formula & space group & functional & result \\
\hline
CaGe₂F₆ & No. 15 & r²SCAN & nearest neighbours (Ge–F) 1.85 Å; nearest neighbours (Ca–F) 2.25 Å \\
C₁₁H₉ClCuN₉ & No. 11 & r²SCAN+rVV10 & nearest neighbours (C–H) 1.08 Å; nearest neighbours (C–N) 1.32 Å; nearest neighbours (N–N) 1.33 Å; nearest neighbours (Cu–N) 1.97 Å; nearest neighbours (Cu–Cl) 2.27 Å \\